Computed values

At the LAK ΔSCF on r2SCAN geometries level, a Zn atom (with a share of the trapped electrons; neighbours O at 1.99, 2.02, 2.04 and 2.19 Å; nearest metal In at 2.73 Å; 2.15 Å from the defect) at an O vacancy (charge 0; the missing O was bonded to 2 In, 1 Ga and 1 Zn; nearest metals In at 2.1 Å, Zn at 2.2 Å, In at 2.3 Å, Ga at 2.4 Å and Zn at 3.3 Å) in amorphous InGaZnO4 (remark: not checked against measurements; a learned potential made the glass) shows a core-level Zn 2p binding-energy shift (relative to its element's mean in the defect-free film) of -0.32 eV.